DFT results

[PBEsol] SiO₂(101) (α-cristobalite, 4.9 single silanols/nm²), band of the bend of CH bonded to two C (mixed with the motion of the slab's own bonds; the 7th highest in wavenumber of 7 such; one mode per cell) at the reacting site after the step O-H* + SiPh(OMe)3 → O-SiPh(OMe)2* + MeOH, 1.6 nm² per periodic cell (remark: not checked against measurements; the product may have lower forms; less sure, as it couples to atoms that were held): IR band intensity per simulation cell (electric field along the surface normal) = 2.1 km/mol
[ωB97M-V//ωB97X-D3(BJ)] gaseous GaMe2(StBu), name: (tert-butanethiolato)dimethylgallium: S 3p contribution to the hole orbital after ionisation without geometry relaxation = 85 %, Ga 4p contribution to the hole orbital after ionisation without geometry relaxation = 6 %, RMS radius of the orbital vacated by vertical ionization = 1.5 Å
[DD-PBE0 + transition-state theory with r²SCAN prefactors] an O vacancy in amorphous In-Ga-Zn oxide (In:Ga:Zn = 1:3:6), 154-atom sample no. 1 (remark: a learned potential made the glass; not checked against measurements): log10 of the defect diffusion coefficient in cm²/s at 100 °C, with the Fermi level at the CBM and trapping at charge 0 = -39.2, log10 of the defect diffusion coefficient in cm²/s at 200 °C, with the Fermi level at the CBM and trapping at charge 0 = -30.8, log10 of the defect diffusion coefficient in cm²/s at 300 °C, with the Fermi level at the CBM and trapping at charge 0 = -25.3, log10 of the defect diffusion coefficient in cm²/s at 400 °C, with the Fermi level at the CBM and trapping at charge 0 = -21.5
[optB88-vdW//rev-vdW-DF2] the reaction Ir(C2H4)2(acac)(g) + 1/6 Zn(C2H5)2(g) → Ir(s) + 1/6 Zn(g) + 2 C2H4(g) + 11/6 C2H2(g) + 2 CO(g) + 5/2 H2(g), acac: acetylacetonate (remark: this method missed its lab check, putting depositions too far uphill): reaction energy (electronic) = 7.33 eV, reaction free energy at 200 °C with each gas at 1 bar = 1.25 eV, reaction free energy at 300 °C with each gas at 1 bar = 0.18 eV, reaction free energy at 400 °C with each gas at 1 bar = -0.90 eV
[harmonic transition-state theory on optB88-vdW//rev-vdW-DF2] the reaction CoCl2* + H* → CoCl* + HCl* on Al/Co-terminated CoAl(110) (remark: the same calculation in rev-vdW-DF2 missed its lab check on barriers; the program warned about an electronic state): log₁₀(k1/s⁻¹), forward step, per site with θ = 1 for each adsorbed reactant, T = 200 °C = -7.9, log₁₀(k1/s⁻¹), forward step, per site with θ = 1 for each adsorbed reactant, T = 300 °C = -4.0, log₁₀(k1/s⁻¹), forward step, per site with θ = 1 for each adsorbed reactant, T = 400 °C = -1.3, 300 °C reverse rate constant per site at unit coverages, log10(k/s⁻¹) = 6.4
[r²SCAN+rVV10] bare Pt(111) surface, surface Pt atom (bonded to 9 Pt, and to Cl of the adsorbate; level with the adsorbate-free surface's top heavy atom; one of 4 alike) beside the adsorbed product of the step HfCl4 → HfCl3* + Cl*, surface concentration Γ = 0.94 nm⁻² (remark: the program warned about the relaxation's electronic state; the product may have lower forms): smallest bonded Pt–Pt distance = 2.68 Å, longest Pt-Pt bond distance = 3.00 Å, Pt(surface)-Cl(adsorbate) bond distance = 2.48 Å
[r²SCAN+rVV10] clean Si(001)-2×1, reaction Si3H8(g) → SiH(SiH3)2* + H* (dissociative adsorption; SiH(SiH3)2 goes to the Ge atom and H to the Si atom) at the two atoms of one dimer (bare Si and bare Ge), 2.36 nm² cell (remark: this method missed its lab check on barriers): activation barrier relative to the adsorbed state = 0.25 eV, saddle-point energy relative to the separated reactants = -0.58 eV, backward reaction barrier = 1.92 eV, energetic span of the reaction path (largest rise from any state to a later one) = 0.25 eV
[LDA on PBEsol geometries] nickel monoaluminide (Pm3̄m, No. 221), O atoms dispersed at random in the lattice interstices, 6.1 for every 100 atomic sites of the perfect crystal (remark: not fully relaxed): Fermi-level DOS per atom = 0.38 states/(eV atom)